Simulation summary

Calculations on a Zn atom (bonded to 3 O; to 4 O without the defect; 3.28 Å from the defect) at interstitial H (charge -1; as a hydroxyl; nearest metals Ga at 2.5 Å, Zn at 2.8 Å, In at 2.9 Å, Ga at 3.0 Å and Zn at 3.3 Å) in amorphous In-Ga-Zn oxide (In:Ga:Zn = 1:1:2) with r2SCAN (remark: such values missed their lab check; a learned potential made the glass; metals trap two of the electrons, and in HSE06 such forms are almost never as stable as charge +1; includes a lasting rearrangement of the glass) yield a quadrupole coupling C_Q of ⁶⁷Zn of 21.9 MHz and a field-gradient asymmetry η of 0.44.
Calculations on Al0.67Sc0.33N (wurtzite, anion-site occupancy: C 4.17%, O 4.17%) (stress-free, one quasi-random Al32Sc16C2N44O2 cell) with r2SCAN (remark: the same calculation in r2SCAN+rVV10 missed its lab check) yield an electromechanical coupling kt² of 19.1 %.
With CCSD(T)//ωB97X-D3(BJ), we obtain for the loss of PH3 from BCl3(PH3) to give BCl3 in the gas phase (remark: not checked against measurements) a bond dissociation energy at 0 K of 0.22 eV.
Calculations on gaseous Ta(NEt2)⁺ (quartet, rearranged, cation of: (diethylamido)tantalum) with ωB97X-D3(BJ) (remark: a ground state's spin is unsure) yield a Ta-N distance of 1.872 Å.
With a collision-limit estimate on CCSD(T)//PBE0-D3(BJ) with Lindemann falloff, we obtain for the gas-phase reaction CH3CCC(CH3)O → CH3CCCO + CH3 (remark: not checked against measurements) a log10 of an upper bound on the rate constant in s⁻¹ (300 °C, in 100 Pa of N2) of -14.3.
With harmonic transition-state theory on rev-vdW-DF2, we obtain for CH2CHCHCH2O* → CH2CHCHCHO* + H* on Rh(111) (remark: this method missed its lab check on barriers) a log10 of the forward rate constant in s⁻¹ (200 °C) of 12.1, a log10 of the forward rate constant in s⁻¹ (300 °C) of 12.3, a log10 of the forward rate constant in s⁻¹ (400 °C) of 12.5 and a log10 of the backward rate constant in s⁻¹ (300 °C, per site at unit coverages) of 6.0.
With CCSD(T)//ωB97X-D3(BJ), we obtain for the TaO⁻ + NH2 channel of dissociative attachment to TaO(NH2) in the gas phase (remark: not checked against measurements) a thermochemical threshold energy at 0 K of 3.18 eV.
With r2SCAN+rVV10, we obtain for the etch step (*O)3Si(CH3) + O(g) → (*O)3Si(CH2•) + OH(g) (O• taking H) on hydroxylated low-cristobalite SiO2(101) with 4.9 non-geminal silanols per nm² (1.63 nm² cell) a O-H distance at the transition state (a bond that the reaction forms) of 1.49 Å, a C-H distance at the transition state (a bond that the reaction breaks) of 1.16 Å and a lower bound on the transition state's imaginary frequency of 81 cm-1.
With LAK on r2SCAN geometries, we obtain for an O atom (bonded to 1 In, 1 Ga and 1 Zn at 1.82 to 2.05 Å) in amorphous InGaZnO4 with a low mass density of 5.24 g cm⁻³ (defect-free, quenched sample 8) (remark: such values missed their lab check; a learned potential made the glass) a quadrupole coupling C_Q of ¹⁷O of 5.39 MHz.
With RPBE, we obtain for v_Co-mediated Ta_Co diffusion in hcp cobalt (space group P63/mmc) (path: the lowest for long-range travel) (remark: a rival form or path lies close; this method missed its lab check) a migration volume (positive if pressure raises the barrier) of 2.7 Å³, a slope of the migration barrier with tensile biaxial strain in the (001) plane of -31 meV/%, a slope of the migration barrier with tensile strain under uniaxial stress along [100] (minimum over orientations) of -46 meV/% and a slope of the migration barrier with tensile strain under uniaxial stress along [100] (maximum over orientations) of 49 meV/%.
With PBE0-D3(BJ)//ωB97X-D3(BJ), we obtain for gaseous MnF4 (name: manganese tetrafluoride) (remark: not checked against measurements) an adiabatic ionization energy of 12.01 eV, a vertical electron affinity of 3.75 eV, an adiabatic electron affinity of 5.04 eV and an anion vertical detachment energy of 6.28 eV.
With ωB97X-D3(BJ), we obtain for gaseous PtMe2⁻ (doublet, anion of: dimethylplatinum) a Pt-C distance (center to ligand) of 2.070 Å and a C-Pt-C angle of 148 degrees.